Computed values

MoW3 [P2/m], on the lattice of TiW3; r2SCAN+D3(BJ)-ATM; DOS within ~0.2 eV of EF: 0.428 states/eV per atom; average Fermi velocity: 8.018 10⁵ m/s; polarization-averaged intraband plasma energy: 7.696 eV; direction-averaged ρλ: 7.968 10⁻¹⁶ Ω m²
half-Heusler SnPtTi; DFT (LDA); formation energy from the elements: -0.87 eV per atom
TaW4 [I4/m]; hybrid DFT (HSE06); calculated VBM–CBM gap: 0.00 eV
Sc2S3 [C2/c]; GW (G0W0@PBEsol); calculated VBM–CBM gap: 2.31 eV [measured: Sc2S3 (Fddd): band gap 2.8 eV]
SnBeAs2 [I-42d], keeping the BeSnP2 lattice; hybrid DFT (HSE06); calculated VBM–CBM gap: 1.16 eV
HgMgO2 [R-3m], +2.4% strain applied along the [0001] axis; DFT (r2SCAN); E_strain: 9.456 meV atom⁻¹; σ_uniaxial (tensile > 0): 9.624 GPa
Ni2LaGe [R-3m]; vdW-DF2; formation energy from the elements: -0.52 eV per atom
FeMoCr2 [Fm-3m]; r2SCAN-L (remark: not the ground state); formation energy from the elements: 0.23 eV per atom
MgV2I6 [C2/m]; HSE06+D3(BJ) (remark: doubtful); me*: 0.59 m_e
HfLa2SrO6 [R3]; DFT (r2SCAN); bulk modulus K: 112 GPa
Ta3Ge2Si4 [C222]; SevenNet-l3i5 (machine-learned potential) (remark: without LO-TO splitting); top zone-centre optical mode: 378 1/cm
MgCdSe2 [P-4m2]; HSEsol (remark: doubtful: it includes the strain energy of another functional's geometry); mixing enthalpy with respect to F-43m MgSe and F-43m CdSe: 0.659 meV atom⁻¹
In4ZnCdO8 [R3m], +0.8% (0001) biaxial strain; DFT (r2SCAN); atomic volume: 13.4 Å³ per atom
ilmenite SnZnO3, +2.4% strain applied along the [0001] axis; WC; E_strain: 3.322 meV atom⁻¹; σ_uniaxial (tensile > 0): 3.841 GPa
Ba3SSe2 [P-3m1], keeping the Pb3SSe2 lattice; rSCAN; calculated VBM–CBM gap: 1.82 eV
AlMoB4 [P6/mmm], -1.6% strain applied along the [1-100] axis; DFT-PBEsol; cell length a: 2.937 Å; cell length c: 6.719 Å; D_calc: 5.444 g/cc; average nearest-neighbor distance ⟨dNN⟩: 1.924 Å; shortest B–X distance (X in the first shell): 1.697 Å; d_max from B to its first coordination shell: 1.708 Å
2H-NbSe2; DFT-PBEsol; DOS within ~0.2 eV of EF: 0.945 states/eV per atom
NaCsH2 [R3m]; PBEsol+D4; bulk modulus K: 15 GPa
Cu3KO2 [P2]; DFT (r2SCAN); avg. NN distance at the K site (2 neighbors): 2.664 Å
Al2ZnTe4 [P-42m]; DD-r2SCANH; calculated VBM–CBM gap: 2.63 eV
InGaPAs [P3m1], -1.6% biaxial strain in the (10-10) plane; PET-OMAD-S (machine-learned potential); atomic volume: 23.6 Å³ per atom
AlIn5P4Sb2 [P3m1], -1.5% strain applied along the [1-100] axis; DFT (r2SCAN); E_strain: 1.214 meV atom⁻¹; σ_uniaxial (tensile > 0): -1.073 GPa
PbCdAg2Te4 [I-42m]; hybrid DFT (HSE06); atomic volume: 34.9 Å³ per atom
SiS2 [Pna2_1]; DFT (LDA); calculated minimum direct band gap: 2.929 eV